DFT results

| Crystal | Space group | Case | Functional | Calculated bandgap [eV] |
|---|---|---|---|---|
| trigonal Al₃PSb₂ | P3m1 | in the Al₃AsSb₂ lattice | r2SCAN | 0.4 |